With HSE06 on r2SCAN+rVV10 geometries, we obtain for polar orthorhombic (Pca21) Hf0.5Zr0.5O2 with Er on 6.25% of the cation sites and compensating vacancies on 1.56% of the O sites ((111) film at -2% biaxial strain, one quasi-random Hf15Zr15Er2O63 cell, lowest unconstrained path found for polarization reversal in 32 formula units) (remark: 4f levels left out) a computed VBM–CBM gap (at the transition state) of 4.79 eV. Calculations on ML HfS2 atop polar ML CuInP2Se6 (√3×√3 on 1×1, 30° twist, polar layer lattice-matched by strain, its polarization P directed toward HfS2, contact at its Cu-side surface) with rev-vdW-DF2 with spin-orbit coupling (remark: not checked against measurements; rough, as the gap is nearly or fully closed) yield a computed VBM–CBM gap of 0.06 eV. Calculations on O-doped layered hexagonal Al0.75Sc0.25N, held flat, with O on 6.25% of anion sites and 2.08% of cation sites vacant for compensation (ε_xx = ε_yy = +2% referred to the wurtzite phase's (0001) plane, one SQS realization, Al35Sc12N45O3) with HSE06 on r2SCAN+rVV10 geometries (remark: this method missed its lab check) yield a computed VBM–CBM gap (counting any defect levels) of 3.14 eV. Calculations on wurtzite AlN co-doped with B (8.33% of cation sites) and Gd (8.33% of cation sites) (0 GPa, Al40B4Gd4N48 quasirandom supercell, single configuration) with HSE06 on r2SCAN+rVV10 geometries (remark: this method missed its lab check; 4f levels left out) yield a computed VBM–CBM gap (counting any defect levels) of 4.58 eV. With HSE06 on r2SCAN+rVV10 geometries, we obtain for perovskite SrZrO3 with 1 In for Zr and 1 Nb for Zr in 8 formula units (lowest arrangement found, stress-free, space group P-1) (remark: not checked against measurements) a computed VBM–CBM gap of 4.27 eV. With HSE06 on r2SCAN+rVV10 geometries, we obtain for parallel (P) GaSe-type AlS on HfS2, stacked AbC BccB from bottom to top (stacking notation starts at the bottom, capitals mark anions, common in-plane lattice imposed on the layers) (remark: not checked against measurements) a computed VBM–CBM gap of 1.66 eV. Calculations on P42/nmc-phase HfO2 whose cation sites are 6.25% Y and whose O sites are 1.56% vacant, the vacancies compensating the dopant (lattice-matched to the polar phase's (111) plane under -1% biaxial strain, own minimum-energy orientation, cation disorder from a single Hf30Y2O63 SQS) with PBEsol (remark: not checked against measurements; the tetragonal cell is distorted, and is tetragonal only on average) yield a computed VBM–CBM gap (counting any defect levels) of 4.41 eV. Calculations on the 8-formula-unit BaTiO3 perovskite supercell with 1 Zn substituted for Ti and 2 La for Ba (lowest-energy configuration found, relaxed to zero stress, space group Cm) with HSE06 on r2SCAN+rVV10 geometries (remark: not checked against measurements) yield a computed VBM–CBM gap of 3.52 eV.